Simulation summary

At the r2SCAN level, ordered Sc$_{0.75}$In$_{0.25}$N (Pmmm, no. 47) shows a B$_0$ of 205 GPa. According to HSE06, Pb$_2$KCsO$_3$ (C2, no. 5) has a B$_0$ of 18 GPa. At the HSE06 level, GaZnBa$_2$ (P4/mmm, no. 123) shows a B$_0$ of 23 GPa. At the SevenNet-0+D3(BJ) (machine-learned potential) level, Ca2BiSbO6 (C2/m) shows a B$_0$ of 128 GPa.